Computed values

Task: estimate the PBE+D3(BJ) result for HfZrTaNbS8 (No. 10) (superlattice period 1 + 1).
Answer: Ta–neighbour distance averaged over the 6 closest atoms 2.473 angstrom and Nb–neighbour distance averaged over the 6 closest atoms 2.482 angstrom